cuprite-type Ag2O (111) surface, 8.3 Å thick | PET-MAD-S 1.6 (machine-learned potential) | surface energy 0.7 J/m²